Q: What does optB86b-vdW give for a neutral Si vacancy in CoAl6Si2 (space group P31m) (27-atom cell, from the pure elements) (remark: doubtful: it includes the strain energy of another functional's geometry)?
A: The defect formation energy is 1.2 eV.

Q: What does SevenNet-l3i5+D3(BJ) (machine-learned potential) give for neutral fluorine in an interstitial position in MgHgZnSe3 (space group P3m1) (24-atom cell, μi = μi(pure element))?
A: The defect formation energy is -3.2 eV.

Q: What does DFT (PBEsol) give for a neutral lead-site vacancy (site 1 of 3) in Pb5SnSe6 (space group P-3m1) (36-atom cell, μi = μi(pure element))?
A: The defect formation energy is 1.7 eV.

Q: What does r2SCAN meta-GGA give for a neutral ruthenium-on-tantalum antisite defect in Hf3TaRu2 (space group P4/mmm) (24-atom cell, μi = μi(pure element)) (remark: doubtful: it includes the strain energy of another functional's geometry)?
A: The defect formation energy is -1.0 eV.

Q: What does MACE-MPA-0 (machine-learned potential) give for a neutral yttrium-site vacancy in Y2AgSn (space group P4/mmm) (32-atom cell, μi = μi(pure element))?
A: The defect formation energy is 1.7 eV.

Task: estimate the r2SCAN meta-GGA result for a neutral silicon-on-germanium antisite defect (site 1 of 7) in ordered Sn0.1875Ge0.4375Si0.375 (space group Cm) (48-atom cell, μi = μi(pure element)).
Answer: defect formation energy 0.1 eV

Q: What does DFT (PBEsol) give for a neutral iron-site vacancy in Ti2FeIr (space group P4/mmm) (32-atom cell, μi = μi(pure element))?
A: The defect formation energy is 1.3 eV.

Q: What does r2SCAN meta-GGA give for a neutral aluminum-site vacancy (site 1 of 2) in ordered In0.75Al0.25As (space group Pm) (32-atom cell, μi = μi(pure element)) (remark: doubtful: it includes the strain energy of another functional's geometry)?
A: The defect formation energy is 4.0 eV.

Task: estimate the DFT-LDA result for neutral oxygen in an interstitial position in MgMnAu14 (space group P4/mmm) (32-atom cell, μi = μi(pure element)) (remark: doubtful: it includes the strain energy of another functional's geometry).
Answer: defect formation energy 0.4 eV

Task: estimate the PET-OMat-S (machine-learned potential) result for a neutral tellurium-site vacancy (site 5 of 6) in ordered W0.25Mo0.75S0.5Te1.5 (space group Cm) (24-atom cell, μi = μi(pure element)) (remark: doubtful: it includes the strain energy of another functional's geometry).
Answer: defect formation energy 2.6 eV

Task: estimate the vdW-DF2 result for a neutral scandium-on-lanthanum antisite defect in LaScAgGa (space group F-43m) (32-atom cell, μi = μi(pure element)) (remark: doubtful: it includes the strain energy of another functional's geometry).
Answer: defect formation energy -0.5 eV

Q: What does PET-OMAD-S (machine-learned potential) give for neutral carbon in an interstitial position in Zr4InTe8 (space group R-3m) (26-atom cell, μi = μi(pure element))?
A: The defect formation energy is 1.9 eV.

Task: estimate the PET-OMAD-S (machine-learned potential) result for a neutral zinc-site vacancy in ScHfRhZn (space group F-43m) (32-atom cell, μi = μi(pure element)).
Answer: defect formation energy 0.9 eV

Q: What does DFT (PBEsol) give for a neutral manganese-on-antimony antisite defect in LiMnSb (space group P4/nmm) (24-atom cell, μi = μi(pure element)) (remark: doubtful)?
A: The defect formation energy is 4.2 eV.

Q: What does HSE06 hybrid DFT give for neutral interstitial phosphorus in Na3POS3 (space group Cmc2_1) (32-atom cell, μi = μi(pure element))?
A: The defect formation energy is 1.9 eV.

Task: estimate the BEEF-vdW result for a neutral copper-on-germanium antisite defect in Cu2Ge (space group P4/nmm) (24-site supercell, μ_Cu at the Cu-rich limit) (remark: doubtful: it includes the strain energy of another functional's geometry).
Answer: defect formation energy 0.6 eV

Q: What does PET-MAD-S 1.6 (machine-learned potential) give for a neutral silicon-site vacancy (site 6 of 6) in Sn3Si11 (space group I-4m2) (28-site supercell, μ_Sn at the Sn-rich limit)?
A: The defect formation energy is 3.9 eV.

Task: estimate the r2SCAN meta-GGA result for a neutral platinum-site vacancy in ZrIr2Pt (space group P4/mmm) (32-atom cell, μi = μi(pure element)).
Answer: defect formation energy 3.5 eV

Q: What does optB88-vdW give for a neutral Ga vacancy (next to 6 Ga and 6 Ti) in TiNbGaC (space group P-6m2) (32-atom cell, from the pure elements) (remark: doubtful: it includes the strain energy of another functional's geometry)?
A: The defect formation energy is 2.7 eV.

Task: estimate the DFT (PBEsol) result for a neutral germanium-on-cobalt antisite defect in MnCo2Ge (space group P4/mmm) (32-atom cell, μi = μi(pure element)).
Answer: defect formation energy 1.5 eV

Task: estimate the HSE06 hybrid DFT result for a neutral N interstitial in CaF2 (space group Pnma) (48-atom cell, Ca-rich).
Answer: defect formation energy 6.8 eV

Task: estimate the r2SCAN+D4 result for a neutral sodium-site vacancy in Na2BaSiSe4 (space group I-42m) (32-atom cell, μi = μi(pure element)).
Answer: defect formation energy 3.1 eV

Q: What does r2SCAN meta-GGA give for a neutral nitrogen-site vacancy in MnWN2 (space group P6_3/mmc) (32-atom cell, μi = μi(pure element)) (remark: doubtful)?
A: The defect formation energy is 2.7 eV.

Q: What does BLYP give for a neutral zinc-site vacancy (next to 4 Al and 8 Zn) in Zn3Al (space group P4/mmm) (32-site supercell, μ_Al at the Al-rich limit) (remark: doubtful: it includes the strain energy of another functional's geometry)?
A: The defect formation energy is -0.5 eV.

Task: estimate the DFT-LDA result for neutral hydrogen in an interstitial position in AgBiW2O8 (space group I-4) (24-atom cell, μi = μi(pure element)) (remark: doubtful: it includes the strain energy of another functional's geometry).
Answer: defect formation energy 0.8 eV

Task: estimate the MACE-MPA-0 (machine-learned potential) result for a neutral rhodium-site vacancy in Rh2AgZn3 (space group P4/mmm) (24-atom cell, μi = μi(pure element)).
Answer: defect formation energy 1.0 eV

Q: What does DFT-LDA give for a neutral Ca vacancy in CaCu2Zn2 (space group I4/mmm) (25-atom cell, from the pure elements) (remark: doubtful: it includes the strain energy of another functional's geometry)?
A: The defect formation energy is 3.5 eV.

Task: estimate the DFT (PBEsol) result for a neutral H interstitial in NiAgCu2 (space group I4/mmm) (32-atom cell, from the pure elements).
Answer: defect formation energy 0.1 eV

Task: estimate the r2SCAN meta-GGA result for a neutral oxygen-site vacancy (site 1 of 9) in La5LuO9 (space group P3m1) (45-atom cell, μi = μi(pure element)) (remark: doubtful: it includes the strain energy of another functional's geometry).
Answer: defect formation energy 6.9 eV

Q: What does r2SCAN+rVV10 give for a neutral Pt vacancy in Zr2PtS6 (space group P-3m1) (36-atom cell, from the pure elements)?
A: The defect formation energy is 4.1 eV.

Q: What does DFT (PBEsol) give for a neutral lead-site vacancy (site 3 of 4) in Pb7S5Se2 (space group R-3m) (42-atom cell, μi = μi(pure element))?
A: The defect formation energy is 2.2 eV.

Task: estimate the r2SCAN meta-GGA result for neutral interstitial sulfur in Sr2B2S5 (space group P1) (36-atom cell, μi = μi(pure element)).
Answer: defect formation energy 0.1 eV